DFT results

* FeCoPtNi (space group Pmmm, No. 47): optB88-vdW (remark: doubtful: it includes the strain energy of another functional's geometry) formation energy -0.1 eV/atom
* TiSnS₂Se₂, 2D form: PET-OMat-S (machine-learned potential) formation energy -0.7 eV/atom